## beta-tin Si (I4_1/amd)
GFN1-xTB (tight binding) results
lowest zone-center optical phonon frequency (negative if imaginary): 129.4 cm-1

## YRu3GaBi (P-6m2)
SevenNet-l3i5 (machine-learned potential) results
formation enthalpy: -0.08 eV/atom

## SnS2 (I-42d)
HSE06@PBE results
calculated direct gap E_g,dir: 2.597 eV
lab value: SnS2 (CdI2 type, P-3m1): smallest direct gap 2.88 eV (single crystal, forbidden direct transitions, optical absorption)

## AlCoNa2F7 (Imma)
PBE+U results
formation enthalpy: -3.18 eV/atom

## In3Ga2AlN6 (Cm), +2.4% shear strain between [001] and [010]
DFT-PBE results
⟨d_NN⟩: 2.012 angstrom
shortest Al nearest-neighbour distance: 1.920 angstrom
longest Al–X distance (X = first-shell neighbor): 1.990 angstrom

## tetragonal BaTiO3 (P4mm), -3.6% biaxial strain in the (001) plane, other dimensions held
GW (G₀W₀@PBE) results
calculated direct gap E_g,dir: 4.169 eV
lab value: unstrained BaTiO3 (tetragonal, P4mm): smallest direct gap 3.05 eV (single crystal, 298 K, from k^2 extrapolation, optical absorption edge)

## TaO2Br (P4/mmm)
HSE06@PBE results
calculated direct gap E_g,dir: 3.550 eV

## Rb4AsF (R-3m)
DFT-PBEsol results
unit cell dimension a: 6.047 angstrom
cell length c: 19.64 angstrom
volumetric mass density: 3.492 g cm⁻³
⟨d_NN⟩: 2.994 angstrom

## Zn7S4Se3 (R3m)
DFT-PBE results
electron band mass: 0.13 m0

## GeSSe, sheet, on the lattice of PtSSe
DFT-PBEsol results
calculated direct gap E_g,dir: 0.696 eV

## TiC (P63/mmc), -1% biaxial strain in the (10-10) plane
DFT-PBE results
density of states within about 0.2 eV of the Fermi energy: 0.120 states/eV per atom

## Sn4SSeTe2 (P2/m)
PET-OMat-S (machine-learned potential) results
remark: without LO-TO splitting
highest-frequency Γ mode without LO–TO splitting: 142 cm-1